crystal, symmetry, case, theory, remark, result
tetragonal TaNb4Cu4Si4, I4/m, "Fe_Cu center, 1 in 8", DFT-r2SCAN, -, lattice constant a 10.17 Å; lattice constant c 3.595 Å; mean distance from the doped site to its 12 nearest neighbours 2.651 Å; change in volume per atom 0.127 %
orthorhombic PbSn2Te3, Immm, -, DFT-HSE06, -, lattice constant a 4.533 Å; lattice constant b 6.411 Å; lattice constant c 13.61 Å; density 6.947 g/cm³; mean distance to the nearest neighbour 3.181 Å; shortest distance between two atoms 3.170 Å
IrAs3, Im-3, "P substituting for As, 1 in 24", DFT-r2SCAN, -, lattice constant a 8.495 Å; mean distance from the doped site to its 4 nearest neighbours 2.425 Å; change in volume per atom -0.659 %
trigonal Ga4B2As5Sb, P3m1, -, DFT-r2SCAN, -, lattice constant a 3.869 Å; lattice constant c 19.12 Å
tetragonal TaP, I4_1md, "B_P center, 1 in 18", DFT-r2SCAN, -, lattice constant a 3.315 Å; lattice constant c 11.34 Å; mean distance from the doped site to its 6 nearest neighbours 2.438 Å; change in volume per atom -1.068 %
trigonal YAuSi, P31m, -, DFT-r2SCAN, -, lattice constant a 6.994 Å; lattice constant c 4.164 Å
Ba5P4, Cmce, "Cs substituting for Ba (14-fold site), 1 in 20", DFT-r2SCAN, -, lattice constant a 16.71 Å; lattice constant b 8.386 Å; lattice constant c 8.470 Å; mean distance from the doped site to its 14 nearest neighbours 3.801 Å; change in volume per atom 0.232 %
tetragonal Hf3CN2, P4/mmm, "Sn_Hf center (next to 2 C and 4 N), 1 in 24", DFT-r2SCAN, -, lattice constant a 3.234 Å; lattice constant c 13.68 Å; mean distance from the doped site to its 6 nearest neighbours 2.284 Å; change in volume per atom 0.342 %
tetragonal Mg2HgZnTe4, P-4m2, "In_Zn center, 1 in 4", DFT-r2SCAN, -, lattice constant a 4.591 Å; lattice constant c 12.77 Å; mean distance from the doped site to its 4 nearest neighbours 2.903 Å; change in volume per atom 2.210 %
monoclinic LiNbO3, Pm, "F_O center (2-fold site), 1 in 18", DFT-r2SCAN, -, lattice constant a 3.926 Å; lattice constant b 3.928 Å; lattice constant c 4.073 Å; mean distance from the doped site to its nearest neighbour 2.029 Å; change in volume per atom 0.301 %
Ti4GaC2As, P-6m2, "Nb substituting for Ti (site 2 of 2), 1 in 16", DFT-r2SCAN, -, lattice constant a 3.140 Å; lattice constant c 12.67 Å; mean distance from the doped site to its 3 nearest neighbours 2.164 Å; change in volume per atom 0.398 %
cubic BaSi2, P4_332, "Zn_Si center, 1 in 32", DFT-r2SCAN, -, lattice constant a 6.742 Å; mean distance from the doped site to its 3 nearest neighbours 2.483 Å; change in volume per atom 0.213 %
IrNi5Cu2, Immm, -, DFT-PBEsol, -, lattice constant a 4.997 Å; lattice constant b 5.016 Å; lattice constant c 7.088 Å; density 11.46 g/cm³; mean distance to the nearest neighbour 2.498 Å; mean distance from Cu to its 12 nearest neighbours 2.504 Å
BaAuGe, P-6m2, -, DFT-r2SCAN, -, lattice constant a 4.454 Å; lattice constant c 4.935 Å; density 7.970 g/cm³; mean distance to the nearest neighbour 2.902 Å; shortest distance between two atoms 2.572 Å
TiMn2Sb, Fm-3m, "Pb substituting for Sb, 1 in 8", DFT-PBEsol, -, lattice constant a 6.012 Å; mean distance from the doped site to its 8 nearest neighbours 2.645 Å; change in volume per atom 0.876 %
rhombohedral Ba2IrCu, R3m, -, DFT-r2SCAN, -, lattice constant a 4.394 Å; lattice constant c 25.35 Å; density 6.232 g/cm³; mean distance to the nearest neighbour 2.889 Å; mean distance from Cu to its 3 nearest neighbours 2.537 Å
orthorhombic BaVO3Cl, Pnma, "I_Cl center, 1 in 8", DFT-HSE06, -, lattice constant a 10.64 Å; lattice constant b 5.277 Å; lattice constant c 7.505 Å; mean distance from the doped site to its 6 nearest neighbours 3.291 Å; change in volume per atom 2.134 %
1T-TiS2, -, "Re_Ti center, 1 in 9", r2SCAN+D3(BJ), -, lattice constant a 3.362 Å; lattice constant c 5.729 Å; mean distance from the doped site to its 6 nearest neighbours 2.399 Å; change in volume per atom -1.857 %
TaMo2S6, -, free-standing 2D crystal, DFT-r2SCAN, -, lattice constant a 3.253 Å; lattice constant b 16.90 Å; height between the outermost atoms 3.105 Å
cubic RuIr3, Pm-3m, -, DFT-r2SCAN, -, lattice constant a 3.827 Å
trigonal In2Bi2Te5, P-3m1, "Sn_In center, 1 in 8", r2SCAN+D3(BJ), -, lattice constant a 4.334 Å; lattice constant c 18.06 Å; mean distance from the doped site to its 3 nearest neighbours 2.909 Å; change in volume per atom 0.511 %
trigonal Ir2Rh7, P-31m, -, DFT-r2SCAN, -, lattice constant a 4.664 Å; lattice constant c 6.600 Å
half-Heusler TiIrAs, -, -, DFT-r2SCAN, -, lattice constant a 5.901 Å
Ta2Nb2CrN5, I4mm, -, DFT-r2SCAN, not the ground state, lattice constant a 3.056 Å; lattice constant c 22.31 Å; density 10.68 g/cm³; mean distance to the nearest neighbour 2.134 Å; shortest distance between two atoms 2.028 Å
A15 Mo3Si, Pm-3n, "Na substituting for Mo, 1 in 24", DFT-r2SCAN, -, lattice constant a 4.893 Å; mean distance from the doped site to its 14 nearest neighbours 2.853 Å; change in volume per atom 0.467 %
monoclinic Zr6CN5, C2/m, "As_N center (site 2 of 3), 6.67% As", DFT-r2SCAN, -, lattice constant a 5.711 Å; lattice constant b 9.900 Å; lattice constant c 5.722 Å; mean distance from the doped site to its 6 nearest neighbours 2.511 Å; change in volume per atom 3.762 %
rhombohedral Hf3Zr2V3N8, R3m, "O_N center (site 5 of 8), 12.5% O", DFT-PBEsol, -, lattice constant a 3.133 Å; lattice constant c 59.69 Å; mean distance from the doped site to its 6 nearest neighbours 2.318 Å; change in volume per atom 1.300 %
V6Mo, -, "(100) thin film, about 9 Å thick ({332} on the underlying cubic axes)", DFT-PBEsol, -, lattice constant a 4.206 Å; lattice constant b 4.969 Å; mean distance to the nearest neighbour 2.447 Å; height between the outermost atoms 7.611 Å
LaH2Cl, -, free-standing 2D crystal, DFT-r2SCAN, -, lattice constant a 4.015 Å; height between the outermost atoms 7.109 Å
ZnGeO3 ilmenite, -, "Fe_Ge center, 1 in 8", DFT-r2SCAN, -, lattice constant a 4.972 Å; lattice constant c 13.83 Å; mean distance from the doped site to its 6 nearest neighbours 1.940 Å; change in volume per atom 0.094 %
corundum-type In2S3, -, "Ni_In center, 1 in 12", DFT-r2SCAN, -, lattice constant a 6.540 Å; lattice constant c 17.59 Å; mean distance from the doped site to its 6 nearest neighbours 2.419 Å; change in volume per atom -2.622 %
Co5Ag3, P1, "Au substituting for Ag (next to 6 Ag and 6 Co), 1 in 12", DFT-PBEsol, -, lattice constant a 2.632 Å; lattice constant b 4.590 Å; lattice constant c 8.940 Å; mean distance from the doped site to its 12 nearest neighbours 2.677 Å; change in volume per atom 0.190 %